DFT results

compound & space group & system & functional & remark & result \\
\hline
Mn3Sn & P63/mmc & (0001) surface, 6.5 Å film & DFT (PBE) & doubtful & electronic DOS in a window of about ±0.2 eV centered on the Fermi energy 1.141 states/eV per atom \\
wurtzite zinc sulphide & - & (10-10) surface plane, d$_{slab}$ = 6.6 Å & WC & - & surface energy 0.5 J/m² \\
NbMoCN & No. 160 & - & DFT (PBE) & - & cell parameter a 3.136 Å; lattice constant c 15.34 Å \\
lanthanum lutetium oxide & No. 156 & - & DFT (PBE) & doubtful: the cell is unstable against strain in DFT & elastic constant C$_{11}$ 205.4 GPa; elastic constant C$_{12}$ 141.2 GPa; elastic constant C$_{13}$ 77.29 GPa; elastic constant C$_{33}$ 141.7 GPa; elastic constant C$_{44}$ 62.29 GPa \\